Computed values

Al-terminated θ-CuAl2(100) under a thin melt-quenched TiN layer, layer of 43 atoms per nm², mean of 2 samples, cut with its top layer 1.09 Å above the next (Al) layer, 115 Å² surface cell by r2SCAN + Boltzmann transport (remark: this method missed its lab check on pure metals; a learned potential made the layer; the bare face reconstructs in this cell; so thin a layer can crystallize, which makes the result depend on the cell) -> degree of diffuse electron scattering, 1 - p (0 when purely specular) 0.833, dρ/d(1/t) per surface in the thick-film limit, averaged over transport directions 12.16 μΩ cm nm, thickness-normalized surface resistivity contribution, Δρ·t per surface, thick film, [001] current direction 10.67 μΩ cm nm, thickness-normalized surface resistivity contribution, Δρ·t per surface, thick film, [010] current direction 13.65 μΩ cm nm